DFT results

Ni5GaP (P4/mmm), -1.6% biaxial strain in the (100) plane | HSE06 | computed band gap 0.00 eV
HfTiLiCuSn4 (Pmm2) | AM05 (remark: doubtful: it includes the strain energy of another functional's geometry) | formation energy -0.23 eV per atom
B7As3Sb4 (R3), (0001)-plane biaxial strain: -1.2% | HSE06 | lattice constant a 9.299 Å | lattice constant c 8.745 Å | density 5.990 g/cm³ | mean distance to the nearest neighbour 2.115 Å | shortest distance from Sb to its first shell of neighbours 2.199 Å | longest distance from Sb to its first shell of neighbours 2.256 Å
Zn3SSe2 (P3m1) | r²SCAN | hole mass (harmonic mean over directions) 0.396 m_e
ordered Hf0.5Ti2.5Sn2 (P4/m) | SCAN | density of states within about 0.2 eV of the Fermi level 0.852 states/eV per atom
Rh4Pt6NiRu (P-1) | vdW-DF2 | computed band gap 0.00 eV
C4H9N7 (P21/m), pressure: 2 GPa | EV93 (remark: doubtful) | electron effective mass 2.26 electron masses
spinel ZnGa2O4 (Fd-3m), (001)-plane biaxial strain: +1% | HSE06 (remark: doubtful) | hole mass (harmonic mean over directions) 1.494 m_e
Mn3CdO4 (Pmmm) | r²SCAN (remark: not the ground state) | magnetic moment 1.88 μB per atom
BiAsTe3 (R3m) | rVV10 | volume 32.7 Å³ per atom
CdLa5S8 (I-4) | BLYP | density of states within about 0.4 eV of the Fermi level 0.348 states/eV per atom
Nd2CuO4 (I4/mmm) | PBEsol | lattice constant a 3.895 Å | lattice constant c 11.75 Å | density 7.751 g/cm³ | mean distance to the nearest neighbour 2.148 Å | shortest distance from O to its first shell of neighbours 1.948 Å | longest distance from O to its first shell of neighbours 2.298 Å; vs lab value: a = 3.941, c = 12.163 Å (Nd2CuO4 type (T')), density 7.3 g/cm³ (tetragonal)
NaCdI3 (R-3), (0001)-plane biaxial strain: +1% | PBEsol | computed smallest direct gap 2.361 eV
C6Al2Cl10N2S4 (P-1), at 1.5 GPa | HSE06+D3 | longest distance from Cl to its first shell of neighbours 2.166 Å | change in volume -11.01 %
Y2SnC (P63/mmc) | PET-OMat-S (machine-learned potential) | elastic constant C44 40.47 GPa | Poisson's ratio (Hill average) 0.232 | longitudinal speed of sound in a polycrystal 4.921 km/s | transverse speed of sound in a polycrystal 2.908 km/s | elastic Debye temperature 339.3 K
CBr2Se4 (Pna21), -0.75% [010] uniaxial strain | r2SCAN+D3(BJ) (remark: doubtful: it relaxed to a cell whose proportions differ from the given one's by over 8%) | hole mass (harmonic mean over directions) 3.240 m_e | energy relative to the unstrained cell 0.061 meV/atom | uniaxial stress, positive in tension -0.105 GPa
ZrPdCuIn (F-43m) | r²SCAN | bulk modulus 141 GPa
BaFe2Ga5 (Immm) | PBEsol | longitudinal speed of sound in a polycrystal 4.065 km/s | transverse speed of sound in a polycrystal 2.329 km/s | elastic Debye temperature 293.1 K
La4AsPTe2 (Pmm2), -3% biaxial strain in the (001) plane | PET-MAD-S 1.6 (machine-learned potential) | volume 30.2 Å³ per atom
YGa3 (Pm-3m) | PBEsol | formation energy -0.58 eV per atom
CdHg4Se2Te3 (C2/m), pressure: 3 GPa | PBEsol | volume 24.4 Å³ per atom
Ta3Ni4 (I4/mmm), +2% [100] uniaxial strain | PBEsol+DMFT | largest lasting moment of a d shell in the paramagnet 0.043 μB | largest instantaneous moment of a d shell 1.043 μB | mass enhancement of the quasiparticles 1.137
cubic GeTiO3 | MACE-MPA-0 (machine-learned potential) | formation energy -2.08 eV per atom
Nb3WCo2Si4 (C2) | optB86b-vdW | volume 13.9 Å³ per atom
Zr8In4Zn3Ga (I4/mmm) | PBEsol | density of states within about 0.4 eV of the Fermi level 0.689 states/eV per atom
PuGa2 (P6/mmm), (11-20)-plane biaxial strain: +0.75% | PBEsol+SOC | magnetic moment 1.65 μB per atom
Fe2CoPd9 (P4/mmm) | SevenNet-l3i5 (machine-learned potential) | volume 14.8 Å³ per atom
BaHOI (P63mc) | MS-B86bl | formation energy -1.83 eV per atom
ZrV2Te4 (C2/m) | PBEsol (remark: not the ground state) | formation energy -0.47 eV per atom
Ni3Pt4Cu (P4/mmm), +3% [001] uniaxial strain | r²SCAN (remark: doubtful) | orbital moment of the most magnetic element 0.040 μB | energy relative to the unstrained cell 5.396 meV/atom | uniaxial stress, positive in tension 4.365 GPa
Na4AuI5 (R-3m) | GW (G0W0@r2SCAN) | computed smallest direct gap 3.048 eV
CrMn2Al5 (I4/mmm) | SevenNet-l3i5 (machine-learned potential) | bulk modulus 114 GPa